DFT results

(1-ethyl-1,4-cyclohexadiene)(ethylbenzene)ruthenium adsorbed on a full inhibitor layer of acetic acid (bound by AcOH + OH* → C2H3O2* + H2O; 3.4 per nm²) on amorphous SiO2 surface with an OH density of 4.1 nm⁻² (1.45 nm² cell, gas at 10 Pa) was studied in transition-state theory on r2SCAN+rVV10 (remark: not checked against measurements; one patch of a glass that a learned potential made; the slab has a lower form; with estimated vibrations), where its log10 of the fractional coverage of physisorbed or chemisorbed intact molecules in equilibrium with the gas at 250 °C, not counting reactions equals -8.2.